Calculated properties

tetragonal Ag1 Au4 Ga3 La2 (P-4m2) / r²SCAN / volume-normalized absorption cross section of a small nanosphere in water (400–700 nm): 24 μm²/μm³ / volume-normalized absorption cross section of a small nanosphere in water (700–1350 nm): 5.1 μm²/μm³
rhombohedral La6 Zn7 (R-3m) / r²SCAN / unscreened free-carrier plasma energy ħω_p: 3.02 eV / minimum unscreened ħω_p over polarizations: 2.81 eV / first (lowest) plasmon energy: 11.39 eV / LSPR quality factor −ε′/ε″ (λ = 633 nm): 0.67 / fraction of incident sunlight absorbed by an opaque specimen: 30 % / light transmittance τv of a 10 nm layer: 20 %
monoclinic K1 Mn1 O8 W2 (C2/m) / HSE / calculated direct gap Eg^dir: 3.46 eV / calculated band gap including spin-orbit coupling: 3.45 eV
cubic I2 Se1 (Fd-3m) / r²SCAN+rVV10 / electric field gradient Vzz at Se: 0.00 ×10²¹ V/m² / electric field gradient Vzz at I: 136 ×10²¹ V/m² / asymmetry parameter of the electric field gradient at I: 0.00 / abs(CQ) for I: 2260 MHz / I NQR frequency ν_NQR (highest line): 678 MHz
Rb5PtAs2 (P63/mmc) / HSE / largest sphere-integrated Pt moment magnitude: 0.29 μB / largest sphere-integrated As moment magnitude: 0.13 μB
orthorhombic Li1 Pa1 Se4 Zr1 (Imma) / r²SCAN+rVV10 / 6d orbital population per Pa atom (occupied states): 2.5 / 5f orbital population per Pa atom (occupied states): 1.8 / barycentre of the filled part of the Pa 5f band referenced to the Fermi energy: -1.26 eV / 4d orbital population per Zr atom (occupied states): 2.8 / 4p orbital population per Se atom (occupied states): 4.6 / barycentre of the filled part of the Se 4p band referenced to the Fermi energy: -3.71 eV
tetragonal O7 Pr4 Se3 Si2 (I4_1/amd) / r²SCAN / 5d orbital population per Pr atom (occupied states): 1.4 / occupied Pr 5d band centre relative to the VBM: -3.54 eV / 3p orbital population per Si atom (occupied states): 0.9 / occupied Si 3p band centre relative to the VBM: -6.10 eV / 2p orbital population per O atom (occupied states): 5.0 / occupied O 2p band centre relative to the VBM: -4.49 eV
monoclinic Fe1 Na1 Se2 (C2/c) / r²SCAN / mean Na Bader volume: 10.6 Å3 / mean Fe Bader volume: 13.0 Å3 / mean Se Bader volume: 37.5 Å3
NiAl2Se4 (R-3m) / r²SCAN+rVV10 shifted to the HSE06 gap / refractive index for 589 nm light polarised normal to the c axis: 3.10 / RI at 589 nm (along c): 2.81
La2S6O21 (P-1) / r²SCAN / C44: 24.4 GPa / C55: 19.5 GPa / C66: 20.2 GPa / C14: 0.9 GPa / C15: -3.7 GPa / C16: -1.6 GPa
tetragonal Cl4 H2 Rb1 Tl1 (I422) / r²SCAN+rVV10 shifted to the HSE06 gap / long-wavelength index of refraction: 1.79 / optical dielectric constant: 3.21 / 589 nm refractive index: 1.83 / optical birefringence (λ → ∞): 0.088 / optical anisotropy Δn (589 nm): 0.092 / Abbe number: 30
orthorhombic Ba3 Br2 O4 Te1 (Amm2) / r²SCAN+rVV10 / mean atomic volume: 24 Å3/atom
monoclinic Cs2 H3 O8 P1 Se1 (P2_1/c) / HSE / calculated band gap Eg: 6.5 eV
tetragonal Ce1 O2 Sb2 U1 Zn2 (P4mm) / r²SCAN / DOS(EF) (with SOC): 0.09 per eV per atom
triclinic C20H24Cl6Sn2 (P-1), Mössbauer hyperfine parameters of 119Sn / r²SCAN+rVV10 / isomer shift at Sn nuclei (CaSnO3 or SnO2 standard): 1.40 mm/s / ΔEQ(Sn): 2.00 mm/s / electric field gradient Vzz at Sn: -24.0 ×10²¹ V/m² / asymmetry parameter of the electric field gradient at Sn: 0.18
trigonal Bi1 O8 P2 Tl3 (P-3m1) / r²SCAN / E above hull: 63 meV per atom / crystal binding energy relative to isolated atoms: 4.51 eV per atom / ρ_calc: 7.20 g/cc / spin-orbit-corrected formation energy per atom: -1.709 eV per atom
Ni5GeSe2 (I4/mmm) / r²SCAN+rVV10 / partial DOS of Ni 3d states at EF per eV and Ni atom: 0.50 / partial DOS of Ge 4s states at EF per eV and Ge atom: 0.007 / partial DOS of Ge 4p states at EF per eV and Ge atom: 0.14 / partial DOS of Se 4p states at EF per eV and Se atom: 0.36
rhombohedral Ag1 F6 Na1 (R-3) / r²SCAN / electron mass m* in the basal (ab) plane: 18 m₀ / me*[001]: 33 m₀
monoclinic Ga3 Sr2 Zn2 (C2/m) / r²SCAN / mean atomic volume: 24 Å3/atom
triclinic Mg1 O10 V5 (P1) / r²SCAN+U / C45: -14.6 GPa / C46: -10.5 GPa / C56: 3.1 GPa
monoclinic Al1 K1 P2 S7 (C2) / r²SCAN shifted to the HSE06 gap / long-wavelength index of refraction: 2.17 / optical dielectric constant: 4.72 / 589 nm refractive index: 2.26 / optical birefringence (λ → ∞): 0.144 / optical anisotropy Δn (589 nm): 0.178 / Abbe number: 18
TiNi12Zn3 (P4/mmm) / r²SCAN / ⟨q_Bader⟩(Ti): 1.45 e / ⟨q_Bader⟩(Ni): -0.20 e / ⟨q_Bader⟩(Zn): 0.31 e
cubic Al1 Ir1 Rh1 Zr1 (F-43m) / r²SCAN / unscreened free-carrier plasma energy ħω_p: 4.19 eV / first (lowest) plasmon energy: 15.76 eV / fraction of incident sunlight absorbed by an opaque specimen: 51 % / light transmittance τv of a 10 nm layer: 35 % / average interband ε₂ between 800 and 2500 nm: 22
orthorhombic Cu1 Rh2 V1 (Pmmn) / r²SCAN / DOS at EF: 0.52 per eV per atom